r2SCAN gives KLaS2 (potassium lanthanum sulfide) [No. 166] an average electron effective mass of 0.70 m_e.